Calculated properties

According to r2SCAN on r2SCAN+rVV10 geometries, reacted SOCl2 (split into ClOS (on Si) and Cl (on Si)) on Si(111), with one H on each top Si atom (coverage 0.87 per nm²) (remark: other products may be lower) has a ΔE_vac relative to the adsorbate-free surface of 0.32 eV. At the r2SCAN on r2SCAN+rVV10 geometries level, intact adsorbed RuCp2 on p(2×2) asymmetric-dimer reconstruction of clean Ge(100) (surface coverage 0.78 nm⁻²) (remark: partly dissociated, with a bond stretched by over 18%) shows a ΔE_vac relative to the adsorbate-free surface of -1.08 eV. At the r2SCAN on r2SCAN+rVV10 geometries level, intact adsorbed Hf(NMe2)4 on aminated m-HfO2(001) surface with bridging NH2 and bridging OH coverages of 3.8 and 3.8 nm⁻², respectively (surface coverage 0.95 nm⁻²) (remark: the surface is metastable, as it has a lower form; at best metastable, as a reacted form is lower) shows a ΔE_vac relative to the adsorbate-free surface of 0.07 eV. At the r2SCAN on r2SCAN+rVV10 geometries level, intact adsorbed Cl2 on clean (10-10)-oriented AlN surface (surface coverage 1.08 nm⁻²) (remark: at best metastable, as a reacted form is lower) shows a ΔE_vac relative to the adsorbate-free surface of 1.03 eV.